Nb₃Te₀.₇₅Rh₀.₂₅ [Pm3̄n, #223], random alloy by DFT-r2SCAN => mean nearest neighbour distances (Nb–Te) 2.94 Å, mean nearest neighbour distances (Nb–Rh) 2.90 Å
monoclinic hafnium oxide, N-vacancy pair (N_O–V_O) by PBE0 (remark: the host may rearrange around N_O–v_O(+7); N_O–v_O(+7) may not be converged; N_O–v_O(+6) may not be converged) => transition level above valence band (+7/+6) 0.62 eV
nickel pyrovanadate [P2₁/c, #14], (010) facet, outermost layer O (out of Ni₂O₅), subsurface V, O, Ni₂O₄ (out of Ni₂O₅) and O by r2SCAN+U => outer atoms move out from slab middle (O) 0.33 Å
La2ZnPdO6 [P21/c], self-trapped electron by DFT-r2SCAN => trapping energy 0.21 eV, level below conduction band 0.84 eV, distortion energy 0.63 eV
Al₂SbAs [I4̄2d, #122], vacancy on the As sublattice, in the growth that favours it most by r2SCAN+rVV10 with HSE06 band edges => formation energy with Fermi level in mid gap 2.73 eV
GaAlN₂ [I4̄2d, #122], Ga-site Mn by r2SCAN with HSE06 band edges => emission width at 300 K (hole capture at charge -1) 0.52 eV
Sr3V2H2O5 [Immm], (103) surface, ending in half a plane of O over Sr, from the bulk band edges by DFT-HSE06 => electron affinity 1.6 eV
Cu₂Ga₂Te₃S [C2, #5], Cu-on-Ga antisite by r2SCAN+rVV10 with HSE06 band edges => unpaired electrons (charge -1) 1, unpaired electrons (charge -2) 0.00
SnGe3 [P-4m2], (100) surface, ending in SnGe over 2 Ge by DFT-r2SCAN => work function 4.5 eV
pectolite (NaCa₂Si₃O₈(OH)), Ca-site Li, site 2i at 0.36 0.42 0.15 by r2SCAN with HSE06 band edges (remark: further charges may be stable) => transition level above valence band (0/-1) 2.14 eV, transition level below conduction band (0/-1) 4.62 eV
LaZn₄ [Cmcm, #63], (101) facet, outermost layer Zn, subsurface LaZn₂ by DFT-r2SCAN => surface energy 1.2 J/m2
Aurivillius-phase strontium bismuth tantalate [Cmc2₁, #36], Bi-site Pb, in the growth that favours it most by r2SCAN with HSE06 band edges (remark: further charges may be stable) => formation energy with Fermi level in mid gap 0.38 eV
Hf₄CuSi₄ [C2/m, #12], (001) facet, outermost layer HfSi, subsurface HfSi and Cu by DFT-r2SCAN => tensile surface stress averaged over directions 2.0 N/m
chromium trioxide [Ama2, #40], vacancy on the O sublattice, site 4b at 0.25 0.28 0.13 by DFT-HSE06 (remark: further charges may be stable) => transition level above valence band (+2/+1) 0.84 eV, transition level below conduction band (+2/+1) 2.58 eV
Cu₂MgGeTe₄ [I4̄2m, #121], Cu-on-Mg antisite, in the growth that favours it most by r2SCAN+rVV10 with HSE06 band edges => formation energy with Fermi level at valence band top (charge 0) 0.38 eV, formation energy with Fermi level at valence band top (charge -1) 0.42 eV
ferrous hydroxychloride [C2/m, #12], (111̄) facet, outermost layer O₂H₂, subsurface 2 Fe, from the bulk band edges by r2SCAN+U => ionization energy 4.9 eV